* tetragonal EuBa2O3Br [P4/nmm]: r²SCAN formation energy -2.9 eV/atom
* monoclinic Ga3ZnSr2 [Cm]: r²SCAN formation energy -0.5 eV/atom
* orthorhombic Rh3Ni3Ta2 [Pmmm]: r²SCAN formation energy -0.5 eV/atom
* BaPb2Br6 [P-31m]: r2SCAN+rVV10 formation energy -1.5 eV/atom
* tetragonal In5Y4Ba [P4/mmm]: r²SCAN formation energy -0.6 eV/atom
* trigonal MnLiCs2Br6 [P-3m1]: r2SCAN+U+rVV10 formation energy -1.6 eV/atom
* orthorhombic Rh5WTi6 [Cmmm]: r²SCAN formation energy -0.7 eV/atom
* tetragonal Mo2ScCaO8 [I-4]: r2SCAN+U formation energy -2.7 eV/atom
* hexagonal HfN [P63/mmc]: r²SCAN formation energy -1.9 eV/atom [experiment: HfN (B1, Fm-3m): formation enthalpy -88.2 kcal/mol, or -1.91 eV/atom (298 K)]
* tetragonal Sc6Cs4CCl13 [I41/amd]: r2SCAN+rVV10 formation energy -2.3 eV/atom
* rhombohedral In3PbNa3I8 [R-3m]: r2SCAN+rVV10 formation energy -0.9 eV/atom
* orthorhombic In3Sc2 [Fdd2]: r²SCAN formation energy -0.5 eV/atom
* monoclinic Sn5Zn2La5 [C2/m]: r²SCAN formation energy -0.8 eV/atom
* triclinic MoTlH2Cl8 [P-1]: r2SCAN+U+rVV10 formation energy -0.8 eV/atom
* Cs2HgNp3S8 [R3m]: r2SCAN+rVV10 formation energy -1.4 eV/atom
* tundrite-(Ce) (Na2Ce2TiSiO12C2): r2SCAN+U formation energy -2.9 eV/atom
* Ti3Rh [Immm]: r²SCAN formation energy -0.5 eV/atom
* monoclinic CrNiTe4 [C2/m]: r2SCAN+rVV10 formation energy -0.3 eV/atom
* monoclinic C6H8O2 [C2/m]: r2SCAN+rVV10 formation energy -0.2 eV/atom
* trigonal CaBa2S3 [P-3m1]: r2SCAN+rVV10 formation energy -2.4 eV/atom
* LaFeCoSi2 [I-4m2]: r²SCAN formation energy -0.6 eV/atom
* tetragonal Pd2NiY3 [P4/mmm]: r²SCAN formation energy -0.7 eV/atom
* rhombohedral PdMgY2O6 [R-3]: r²SCAN formation energy -2.7 eV/atom
* monoclinic VTaTi2C4 [P2/m]: r²SCAN formation energy -0.8 eV/atom
* Sr3Br5Cl [P2/m]: r2SCAN+rVV10 formation energy -2.4 eV/atom
* tetragonal Ac5KSe8 [I-4]: r2SCAN+rVV10 formation energy -2.3 eV/atom
* tetragonal Zn3Sr2Ba [P4/mmm]: r²SCAN formation energy -0.2 eV/atom
* Ac2Au3Al4Sn [P-4m2]: r²SCAN formation energy -0.7 eV/atom
* monoclinic La5AsS5 [C2/m]: r2SCAN+rVV10 formation energy -2.3 eV/atom
* rhombohedral Ni15Co2La2 [R-3m]: r²SCAN formation energy -0.1 eV/atom
* CaMn(SO4)2 [P-3m1]: r2SCAN+U formation energy -2.1 eV/atom
* monoclinic GaSbCl6 [P21/c]: r2SCAN+rVV10 formation energy -1.2 eV/atom